Simulation summary

| compound | case | theory | remark | C_Q(¹¹⁵In) [MHz] | η_Q |
|---|---|---|---|---|---|
| amorphous In-Zn oxide (In:Zn = 1:3) | In atom (bonded to 5 O; 3.37 Å from the defect) at an O vacancy holding two H (charge 0; as two H on metals; the missing O was bonded to 4 Zn; nearest metals Zn at 1.7 Å, Zn at 2.0 Å, Zn at 2.5 Å, Zn at 3.1 Å and Zn at 3.4 Å) | DFT-r2SCAN | such values missed their lab check, which had only other elements; a learned potential made the glass; includes a lasting rearrangement of the glass | -239 | 0.26 |
| amorphous In-Zn oxide (In:Zn = 5:1) | In atom (bonded to 5 O at 2.07 to 2.29 Å), defect-free, quenched sample 4 | DFT-r2SCAN | such values missed their lab check, which had only other elements; a learned potential made the glass; the sign means little, as η is near 1 | -136 | 0.93 |